First-principles data

Calculations on ordered Ga0.2Al0.8As0.8Sb0.2 (100) in I-4m2, tetragonal (4.1 Å film) with hybrid DFT (HSE06) yield a calculated lowest direct bandgap of 2.056 eV.
With sX-LDA, we obtain for the (11-20) surface of sodium lutetium selenide NaLuSe2 in R-3m, rhombohedral (4.0 Å film) a calculated E_g of 3.03 eV.
Calculations on intermetallic RhAu4 (101) in I4/m, tetragonal (10.2 Å film) with r2SCAN+SOC (remark: doubtful: it includes the strain energy of another functional's geometry) yield a specific surface energy of 1.43 J m⁻².
Calculations on a (100) film of PdAuSn6Sb2 (about 12 Å thick (on the ordered crystal's own axes), with Bi for the outermost Sn) with DFT-PBEsol yield a work function Φ of 4.13 eV.
With DFT-PBEsol, we obtain for a Cd substitutional on vanadium (12-fold site) in vanadium boride V3B2 in P4/mbm, tetragonal (1 in 18) a ΔE_sub of 3.03 eV.
Calculations on intermetallic TiTa2 (110) in I4/mmm, tetragonal (11.6 Å film) with r2SCAN+SOC yield a DOS near E_F (about ±0.2 eV) of 1.550 states/eV per atom.
Calculations on a neutral Ga-on-Mn antisite defect in copper manganese gallium selenide Cu2MnGaSe4 in I-42m, tetragonal (32-atom cell, from the pure elements) with DFT (r2SCAN) yield a ΔE_f of 0.09 eV.
With M05, we obtain for a neutral P vacancy (site 1 of 3) in Ga8P3As5 in Cm (32-atom cell) a calculated largest gap near E_F of 0.333 eV and a calculated occupied-unoccupied gap of 0.000 eV.